DFT results

## 4H-SiC, H interstitial paired with a vanadium-for-Si substitution, 4H polytype, charge 0, Cs symmetry, local vibrational mode: the 2nd highest of 3, a bend or wag of H across its bond to C
r²SCAN results
KE(defect H)/KE(mode): 0.89
kinetic energy fraction of the mode localized on a C neighbor at 1.11 Å from the defect H: 0.09
angle of the mode eigenvector to the crystallographic c axis at the defect's hydrogen atom: 65 °

## diamond cubic Si in Fd$\bar{3}$m, no. 227, H interstitial paired with a C interstitial, charge +1, Cs symmetry, local vibrational mode: the highest of 7, mainly a stretch of C-H
r²SCAN results
KE(defect H)/KE(mode): 0.93
KE(defect C)/KE(mode): 0.07
angle of the mode eigenvector to a ⟨110⟩ axis at the defect's hydrogen atom: 3 °